DFT results

[DFT-r2SCAN] cubic CsKNaUCl6 (F-43m) (remark: doubtful: the cell and its end members may not have kept one structure): energy of mixing ΔE_mix (reference states: Cs2NaUCl6 and K2NaUCl6, both in space group Fm-3m) = 0.768 meV atom⁻¹